Simulation summary

Zn(0001)/TaSi$_{2}$(11$\bar{2}$1) (C40 structure) stack by r2SCAN+rVV10 => metal–substrate work of adhesion W$_{a}$ (not exceeding 2σ_metal) 1.42 J/m^2
Zr6FeIn2 [P-62m] by r2SCAN with spin–orbit coupling => Fe orbital magnetic moment (spin quantization axis along c) 0.034 μ_B, m$_{orb}$(Fe) for M ∥ [120] 0.034 μ_B
IrVI6 [P-31m], 193Ir Mössbauer spectrum by r2SCAN+rVV10 => Ir quadrupole splitting 0.92 mm/s, electric field gradient V$_{zz}$ at Ir 5.95 ×10²¹ V/m², asymmetry parameter of the electric field gradient at Ir 0.01
Cmcm ZrSi2(010) on P2/c ScTaO4(110) by r2SCAN+rVV10 => interfacial dipole 1.27 eV
Ga$_{2}$AsSb(110) covered by V by r²SCAN => energy per unit interface area 0.57 J/m^2
In$_{3}$AlAs$_{4}$ [P$\bar{4}$3m, No. 215], chromium replacing indium (CrIn) by HSE => ε(+/0) − E$_{v}$ 0.09 eV, E$_{c}$ − ε(+/0) 0.95 eV, ε(0/-) − E$_{v}$ 0.49 eV, E$_{c}$ − ε(0/-) 0.54 eV
2H-LiNbS$_{2}$ [P6$_{3}$/mmc, No. 194], holes by HSE06 with spin–orbit coupling => peak thermoelectric power factor per relaxation time at 900 K for a thermopower magnitude of 100 μV/K or more 29 ×10¹⁰ W/(m K² s)
La2MgTiO6 [P21/c], on the r2SCAN structure by G₀W₀@HSE06 => theoretical band gap 5.65 eV
Fe$_{2}$VGa [P4/mmm, No. 123] by r2SCAN with spin–orbit coupling => MAE/V 0.60 MJ/m³, magnetic anisotropy energy (MAE) 0.091 meV per magnetic atom
aluminium monoselenide (AlSe) [P6$_{3}$/mmc, No. 194], holes by HSE06 with spin–orbit coupling => Seebeck coefficient (1e+21 cm⁻³ doping, 900 K) 83 uV/K
BiInSe$_{3}$ [R3m, No. 160], tin replacing bismuth (SnBi) by DD-RSH-CAM => ε(+/-) − E$_{v}$ 0.60 eV, E$_{c}$ − ε(+/-) 0.64 eV
Ca$_{2}$Al$_{2}$Hf$_{2}$O$_{9}$ [Pbcn, No. 60], silicon replacing aluminum (SiAl), in the growth that favours it most by r2SCAN with HSE06 band edges => energy of defect formation with the Fermi level at the gap centre -0.85 eV
Sc$_{6}$WO$_{12}$ [R$\bar{3}$, No. 148], chlorine replacing oxygen (ClO), site 18f at 0.02 0.18 0.88, in the growth that favours it most by r2SCAN with HSE06 band edges (remark: further charges may be stable) => energy of defect formation with the Fermi level at the gap centre 0.96 eV
Ta$_{6}$VOs [I4/mmm, No. 139], 189Os Mössbauer spectrum by r²SCAN => e²qQ for Os -1.32 mm/s, electric field gradient V$_{zz}$ at Os -1.86 ×10²¹ V/m², asymmetry parameter of the electric field gradient at Os 0.00
V$_{4}$Mn$_{5}$Fe [P4/mmm, No. 123] by r2SCAN with spin–orbit coupling => Fe orbital magnetic moment (spin quantization axis along c) 0.047 μ_B, iron orbital moment m$_{orb}$ for S ∥ a 0.047 μ_B
BaMg$_{2}$IrGa [P4/mmm, No. 123] by r²SCAN => magnetic moment per atom 0.00 Bohr magnetons per atom
I4/mmm ZrAl$_{3}$(101) on an Ia$\bar{3}$d Y$_{3}$Al$_{5}$O$_{12}$(110) substrate by r2SCAN+rVV10 => interfacial dipole 1.99 eV
HfCoSi [Pnma, No. 62] by r2SCAN with spin–orbit coupling => μ$_{orb}$ of Hf (spins ∥ b) 0.006 μ_B, hafnium orbital moment m$_{orb}$ for S ∥ a 0.003 μ_B
CuMg$_{30}$SnO$_{32}$ [P4/mmm, No. 123] by r²SCAN => E$_{hull}$ 75 meV atom⁻¹, energy of cohesion 5.13 eV atom⁻¹, mass per unit volume 3.87 g/cm3, formation energy with SOC -2.800 eV atom⁻¹
ScHf2CuAu2Zn3 [Amm2] by r²SCAN => Hf quadrupolar coupling constant C$_{Q}$ (absolute value) 893 MHz, highest NQR transition frequency for Hf 191 MHz
Hf$_{2}$TaMn$_{3}$ [P6$_{3}$/mmc, No. 194] by r2SCAN with spin–orbit coupling => Hf orbital magnetic moment (spin quantization axis along c) -0.008 μ_B, Mn orbital magnetic moment (spin quantization axis along c) -0.014 μ_B, m$_{orb}$(Hf) for M ∥ [120] -0.012 μ_B
Ca$_{2}$RuCu$_{3}$Ge$_{4}$ [P$\bar{4}$m2, No. 115] by r²SCAN => elastic constant C$_{11}$ 141 GPa, elastic constant C$_{12}$ 52.8 GPa, elastic constant C$_{44}$ 46.5 GPa
Gd$_{2}$Ni$_{7}$ [R$\bar{3}$m, No. 166] by r²SCAN => lowest bulk plasmon energy 10.40 eV
orthorhombic strontium hafnium oxide [Pnma, No. 62], niobium replacing hafnium (NbHf), in the growth that favours it most by r2SCAN with HSE06 band edges (remark: further charges may be stable) => ΔE$_{f}$(q = +1) with the Fermi energy at the VBM -3.97 eV, ΔE$_{f}$(q = 0) with the Fermi energy at the VBM 0.52 eV, ΔE$_{f}$(q = -1) with the Fermi energy at the VBM 5.40 eV, ΔE$_{f}$(q = -2) with the Fermi energy at the VBM 10.78 eV, ΔE$_{f}$(q = -3) with the Fermi energy at the VBM 17.48 eV